Computed values

## LiIrBi2O6 [R3, no. 146], Ge substitutional on Bi (site 2 of 2), 1 in 6
rMS-RPBEl results
remark: doubtful: it includes the strain energy of another functional's geometry
ΔE_sub: -0.16 eV

## W3GeSi5 [Fmm2], In substituting for Si (next to 1 Ge, 4 Si and 5 W), 1 in 15
DFT-PBEsol results
ΔE_sub: 2.30 eV